First-principles data

compound; symmetry; system; method; remark; mean electron effective mass [m_e]
ordered W0.5Mo0.5Se2; P-6m2, hexagonal; biaxially strained by +1.5% in the (0001) plane; r2SCAN; doubtful; 0.55
tetragonal PbTiO3; P4mm; +0.8% uniaxial strain along [110]; PBE; doubtful; 0.82